- gas-phase reaction GaFCl2 → GaFCl + Cl: PBE0-D3(BJ) initial-state Ga-Cl bond length for the ligand that is lost 2.094 angstrom, total Wiberg-Mayer bond index to the leaving ligand 1.02, relaxed force constant of the cleaved bond, before cleavage 280 N/m, net charge on the dissociating ligand in the undissociated reactant from Bader analysis -0.53 e, electronic dissociation energy with fragments kept at their geometries in the reactant 404 kJ mol⁻¹